Calculated properties

| formula | case | theory | remark | result |
|---|---|---|---|---|
| bilayer of α-In2Se3-type Al2Se3 (fourfold side up) on α-In2Se3-type Al2Se3 (fourfold side down) in AbBcA CaBbC stacking | site letters run upward through the stack, cations lowercase and anions uppercase | DFT (LDA) | not checked against measurements | stacking energy relative to AbBcA BcAaB 9.87 meV per unit cell; vertical separation between the closest atomic planes of neighboring layers 3.182 Å; interlayer shear mode of rigid layers 12.2 cm⁻¹; interlayer breathing frequency ωLB in the rigid-layer model 25.4 cm⁻¹ |
| bilayer of α-In2Se3-type In2Te3 (fourfold side up) on α-In2Se3-type In2Te3 (fourfold side down) in AbBcA AbCcA stacking | site letters run upward through the stack, cations lowercase and anions uppercase | HSE06-D3(BJ) on r2SCAN+rVV10 geometries | not checked against measurements; a layer's own planes slip at some shifts, so it may keep its form only by symmetry; sensitive to the layer spacing, which this method didn't relax | stacking energy relative to AbBcA BcAaB 237.51 meV per unit cell |